{"compound": "KAg3GaTa3O12", "space_group": "R-3m", "method": "r²SCAN", "atomic volume [A^3/atom]": 13.8}
{"compound": "Al2Si2O7", "space_group": "P43212", "method": "r²SCAN", "atomic volume [A^3/atom]": 9.3}
{"compound": "Pd2AuAl", "space_group": "P4/mbm", "system": "(110) surface", "method": "r²SCAN", "specific surface energy [J m⁻²]": 1.61}
{"compound": "Fe6Ga (01-12) surface", "space_group": "R-3m", "method": "r²SCAN", "specific surface energy [J m⁻²]": 2.36}
{"compound": "Fe3GaB4", "space_group": "Pmmm", "system": "(110) surface", "method": "r²SCAN", "specific surface energy [J m⁻²]": 1.48}
{"compound": "RbAlGeO4", "space_group": "Pna21", "method": "HSE06", "theoretical bandgap [eV]": 5.62}
{"compound": "ScIrAl4GeSi", "space_group": "R3m", "method": "r²SCAN", "theoretical density [g/cm3]": 5.09, "energy relative to the most stable decomposition products [meV per atom]": 29, "cohesive energy [eV atom⁻¹]": 4.85, "electronic DOS g(EF) [per eV per atom]": 0.27}
{"compound": "Rb2Ti6O13", "space_group": "C2/m", "method": "r²SCAN", "total magnetic moment per atom [Bohr magnetons per atom]": 0.00}